DFT results

Formula & Symmetry & System & Method & ΔH$_{sol}$(Cl on N site) [eV] & Enthalpy of solution of Cl substituting for N at the solubility limit [eV] & Misfit volume of substitutional chlorine on the nitrogen sublattice [Å3] \\
\hline
InHf3N2 & P63/mmc & dilute Cl solute & r2SCAN & 0.75 & 3.33 & 11.8 \\